DFT results

| formula | space group | system | theory | ΔE vs. the undeformed cell [meV per atom] | half-trace of the in-plane stress tensor (compression negative) [GPa] |
|---|---|---|---|---|---|
| Al7P2As3Sb2 | R3m | -3% biaxial strain in the (10-10) plane | DFT-r2SCAN | 20.82 | -4.772 |